DFT results

According to r2SCAN+rVV10, NbMoSe4 [Cm] has a density of states within about 0.2 eV of the Fermi level of 0.541 states/eV per atom.
According to PBE, RhPb2 [I4/mcm] has a density of states within about 0.2 eV of the Fermi level of 0.571 states/eV per atom.
According to r2SCAN, the (100) surface of MnP [Pnma] (7.8 Å film) (remark: doubtful) has a density of states within about 0.2 eV of the Fermi level of 0.922 states/eV per atom.
According to PW91, the (010) surface of ZrTiSi2 [Pmc21] (15.4 Å film) has a density of states within about 0.2 eV of the Fermi level of 0.633 states/eV per atom.
According to vdW-DF2, a two-dimensional crystal of LiFeI4 [C2/m] (1L) has a density of states within about 0.2 eV of the Fermi level of 0.784 states/eV per atom, a spin polarisation near the Fermi level of -15.49 % and a largest spin moment on one atom of 3.567 μB.
At the PBE level, a (001)-oriented RhSi surface [P2_1/c] (10.2 Å slab) shows a density of states within about 0.2 eV of the Fermi level of 0.331 states/eV per atom.
According to PBEsol, a (001)-oriented Ti2NbN3 surface [Immm] (13.6 Å slab) has a density of states within about 0.2 eV of the Fermi level of 0.420 states/eV per atom.
At the PBEsol level, a (11-20)-oriented CoCuGa3 surface [P3m1] (4.1 Å slab) shows a density of states within about 0.2 eV of the Fermi level of 0.663 states/eV per atom.
At the LDA level, MnGaGe [P4/nmm] shows a density of states within about 0.2 eV of the Fermi level of 0.718 states/eV per atom, a spin polarisation near the Fermi level of -53.09 % and a largest spin moment on one atom of 1.754 μB. In experiments on MnGaGe (P4/nmm), the ordered moment is 1.66 μB (Cu2Sb type, for Mn, M(I) site).
At the PBEsol level, a (11-20)-oriented TiNiSi4 surface [R-3m] (3.6 Å slab) shows a density of states within about 0.2 eV of the Fermi level of 0.500 states/eV per atom.
According to PBEsol, a (100) thin film of BaZn2Sn2 (t ≈ 7 Å, outermost Ba atoms replaced with Cs) has a density of states within about 0.2 eV of the Fermi level of 0.478 states/eV per atom.
According to PBEsol, a (100)-oriented W2MoSi6 surface [C2/m] (15.6 Å slab) has a density of states within about 0.2 eV of the Fermi level of 0.334 states/eV per atom.
At the rev-vdW-DF2 level, a (001)-oriented TiCoSi surface [Pnma] (13.8 Å slab) shows a density of states within about 0.2 eV of the Fermi level of 1.060 states/eV per atom.
At the PBEsol level, a (11-20)-oriented Co2AsI surface [P-6m2] (5.4 Å slab) shows a density of states within about 0.2 eV of the Fermi level of 0.834 states/eV per atom.
At the LDA level, a (0001) thin film of Cu (with a thickness of about 13 Å) shows a density of states within about 0.2 eV of the Fermi level of 0.337 states/eV per atom.
According to PBEsol, a (110)-oriented CoNiSi2 surface [P4/mmm] (5.9 Å slab) has a density of states within about 0.2 eV of the Fermi level of 0.522 states/eV per atom.
At the PBEsol level, a (100)-oriented YFe2Si2 surface [I4/mmm] (7.8 Å slab) (remark: doubtful) shows a density of states within about 0.2 eV of the Fermi level of 1.261 states/eV per atom.
According to WC, a (11-20)-oriented WMoC surface [P3m1] (4.6 Å slab) has a density of states within about 0.2 eV of the Fermi level of 0.872 states/eV per atom.
According to PW91, a (111) film of Co (about 8 Å thick, with Fe for the outermost Co) has a density of states within about 0.2 eV of the Fermi level of 1.241 states/eV per atom, a spin polarisation near the Fermi level of -50.35 % and a largest spin moment on one atom of 2.356 μB.
According to PBE, TiNbMo2 [Imm2] has a density of states within about 0.2 eV of the Fermi level of 0.841 states/eV per atom and a mean Fermi velocity of 4.380 10⁵ m/s.
At the PBEsol level, a (100)-oriented AgAl5 surface [C2/m] (21.0 Å slab) (remark: doubtful) shows a density of states within about 0.2 eV of the Fermi level of 0.387 states/eV per atom.
At the PBE level, a (100)-oriented α-ThSi2-type LaSi2 surface (10.7 Å slab) shows a density of states within about 0.2 eV of the Fermi level of 0.474 states/eV per atom.
At the LDA level, the (110) surface of β-brass (CuZn) [Pm-3m] (10.5 Å film) (remark: doubtful) shows a density of states within about 0.2 eV of the Fermi level of 0.270 states/eV per atom.
At the PW91 level, a (100) film of SrAl4 (about 9 Å thick, with La for the outermost Sr) (remark: doubtful) shows a density of states within about 0.2 eV of the Fermi level of 0.402 states/eV per atom.
According to PBE, HfZrC2 [R-3m] has a density of states within about 0.2 eV of the Fermi level of 0.144 states/eV per atom.
At the PBE level, a (010)-oriented ordered PtS0.5SeTe0.5 surface [Cm] (5.7 Å slab) shows a density of states within about 0.2 eV of the Fermi level of 0.361 states/eV per atom.
According to LDA, hexagonal HfB2 has a density of states within about 0.2 eV of the Fermi level of 0.096 states/eV per atom.
At the LDA level, the (001) surface of B20 PtAl [P213] (9.8 Å film) shows a density of states within about 0.2 eV of the Fermi level of 0.337 states/eV per atom.
At the PBEsol level, a (10-10) thin film of Nb2C (t ≈ 8 Å, outermost Nb atoms replaced with W) shows a density of states within about 0.2 eV of the Fermi level of 0.749 states/eV per atom.
According to PBE, a (110)-oriented NaCl-type LuSe surface (4.0 Å slab) has a density of states within about 0.2 eV of the Fermi level of 1.018 states/eV per atom.
According to PBE, a (11-20)-oriented Co3Ge2 surface [P-6m2] (5.8 Å slab) has a density of states within about 0.2 eV of the Fermi level of 1.047 states/eV per atom, a spin polarisation near the Fermi level of -46.09 % and a largest spin moment on one atom of 1.060 μB.
According to PBEsol, the (0001) surface of Nb2WMo2 [R-3m] (9.2 Å film) has a density of states within about 0.2 eV of the Fermi level of 0.894 states/eV per atom.